Simulation summary

B2 PdIn (-0.8% uniaxial strain along [110]) was studied in DFT-PBEsol, where its volume equals 17.1 Å³ per atom. RePt₅ (Cmmm, no. 65) was studied in DFT-HSE06 (remark: without LO-TO splitting), where its highest zone-center phonon frequency equals 195 cm⁻¹. Pd₂PtAu (P4/mmm, no. 123) was studied in DFT-r2SCAN (remark: without LO-TO splitting), where its highest zone-center phonon frequency equals 192 cm⁻¹. Within SevenNet-l3i5 (machine-learned potential), Zr₃In₃Al₂ (P6̄2m, no. 189) (remark: doubtful: it relaxed to a cell whose proportions differ from the given one's by over 8%) is found to have a formation energy of -0.34 eV per atom.